DFT results

With r2SCAN on HSE06 geometries, we obtain for the C–H complex (C$_{\mathrm{O}}$–H$_{\mathrm{i}}$) in monoclinic HfO$_{2}$ (#14) (charge 0, spin 1/2, on the O site with 3 Hf at a mean 2.08 Å, about C1 symmetry, nucleus: Hf with 6 O at 2.08 to 2.21 Å, 1 C at 2.18 Å and 1 H at 2.24 Å, 2.18 Å from the atom with the most spin) (remark: this charge is never the stable one) a Voronoi spin population of the atom of 0.013 electrons.

With DD-PBE0 on HSE06 geometries, we obtain for Pt on Si's site in beta-Si3N4 (P63/m) (charge -3, spin 1/2, about C1 symmetry, nucleus: Si with 4 N at 1.66 to 1.77 Å, 3.26 Å from the atom with the most spin) a Voronoi spin population of the atom of 0.007 electrons.

With DD-PBE0 on HSE06 geometries, we obtain for a Cr interstitial in Si-I (charge +1, spin 5/2, about Td symmetry, nucleus: Si with 4 Si at 2.35 to 2.36 Å, 5.95 Å from the atom with the most spin, mean of 12 alike) a Voronoi spin population of the atom of 0.007 electrons.

With HSE, we obtain for a Fe interstitial in 4H-SiC (#186) (4H polytype, charge -1, spin 1/2, about C1 symmetry, nucleus: Fe with 4 C at 1.98 to 2.02 Å and 6 Si at 2.19 to 2.27 Å, part of the defect and with the most spin) a Voronoi spin population of the atom of 1.021 electrons, a s-orbital spin population in the atom's PAW sphere of 0.005 electrons, a p-orbital spin population in the atom's PAW sphere of 0.018 electrons and a d-orbital spin population in the atom's PAW sphere of 0.988 electrons.

With PBEsol on HSE06 geometries, we obtain for the B–Ga complex (B$_{\mathrm{Si}}$–Ga$_{\mathrm{Si}}$) in α-quartz SiO$_{2}$ (#154) (charge -1, spin 1/2, about C1 symmetry, nucleus: Si with 4 O at 1.60 to 1.63 Å, 3.17 Å from the atom with the most spin) a Voronoi spin population of the atom of 0.000 electrons.